The reaction HfCl4 → HfCl3* + Cl* on amorphous Al2O3 with 7.2 OH per nm² (1.11 nm² cell) was studied in HSE06-D3(BJ)//r2SCAN+rVV10 (remark: r2SCAN+rVV10 missed its lab check on barriers; includes a surface proton's move; one patch of a glass that a learned potential made; other bonds change too; the slab has a lower form), where its activation barrier (from the adsorbed state) equals 0.20 eV.

Within LAK on r2SCAN geometries, an H atom (neighbours Zn at 1.70 Å (which has 4 O); nearest O at 2.33 and 2.37 Å) with the most spin in its sphere at interstitial H (charge 0; as H on metal; nearest metals Zn at 1.7 Å, Ga at 2.4 Å, Zn at 2.5 Å, Ga at 2.8 Å and In at 3.0 Å) in amorphous InGaZnO4 cooled from the melt at 270 K/ps (remark: a learned potential made the glass; the structure isn't a minimum in HSE06; this form is never the stable one in HSE06) is found to have a net s spin on the atom (in its PAW sphere) of 0.231 electrons.